Computed values

We ran HSE06 on r²SCAN geometries on a Zn atom (bonded to 5 O; to 4 O without the defect; 3.43 Å from the defect) at an O vacancy holding two H (charge +2; as one H on metal and a hydroxyl; the missing O was bonded to 1 In and 2 Ga; nearest metals Ga at 1.9 Å, Ga at 2.1 Å, In at 2.3 Å, Zn at 2.9 Å and Zn at 3.1 Å) in InGaZnO₄ in the amorphous phase (remark: such values missed their lab check; a learned potential made the glass; includes a lasting rearrangement of the glass) and found that its nuclear quadrupole coupling constant C_Q of ⁶⁷Zn is 6.0 MHz.